OFR2 run on Sn3PbS8 (R-3) (remark: doubtful: the cell and its end members may not have kept one structure) finished: energy relative to the composition-weighted average of PbS₂ and SnS₂ in their Pa3̄ forms = -1.070 meV atom⁻¹